First-principles data

YAgO2 (space group R-3m)
functional: hybrid DFT (HSE06)
calculated min. direct gap: 3.78 eV

MoB3 (space group R-3m)
functional: DFT (r2SCAN)
electron–phonon coupling constant times mean square phonon energy (r2SCAN, including any spin–orbit correction): 1008 meV²
ω_log (r2SCAN, with any SOC correction): 47.9 meV

HgS (space group Pnma), (1 2 0) facet
functional: r2SCAN+D4
surface energy σ: 0.33 J m-2

Cs6Cu3P2 (space group P-3m1)
functional: a learned potential, on a structure that the potential relaxed and DFT didn't
volume after relaxation with a machine-learning interatomic potential instead of DFT: 60.76 Å3/atom
formation energy from a machine-learning potential on its own relaxed structure without DFT relaxation: -0.149 eV atom⁻¹
MLP-predicted formation energy with respect to competing phases for a structure relaxed by the MLP only, without DFT: 132 meV per atom

Lu2W3O12 (space group Ia-3d)
functional: r2SCANh, of the electrons alone, at long wavelengths
optical index n: 1.673
birefringence: 0.000

La2SbTe (space group R-3m)
functional: r2SCAN+rVV10
V/N: 34.4 Å3/atom

rock-salt ScS (space group Fm-3m)
functional: DFT (r2SCAN)
G: 60 GPa
tensile modulus: 152 GPa

Li4CuAgSb2 (space group P2/m)
functional: r2SCAN+rVV10
net spin moment: 0.00 Bohr magnetons per atom

Ti16O31 (space group Cm)
functional: PBEsol+U
high-frequency dielectric constant ε_∞: 6.46
wavenumber of the softest optical phonon: 86 cm^-1
top of the phonon spectrum at Γ with the LO–TO correction applied: 867 cm^-1
largest principal component of the Born dynamical charge on titanium: 7.41 e
largest principal refractive index: 2.68

DyInO3 (space group R-3)
functional: DFT (r2SCAN)
V/N: 13.6 Å3/atom

ThCr2Si2-type BaPd2As2 (space group I4/mmm)
functional: DFT (LDA)
net spin moment: 0.00 Bohr magnetons per atom

LaN2 (space group C2/c)
functional: DFT (r2SCAN)
net spin moment: 0.00 Bohr magnetons per atom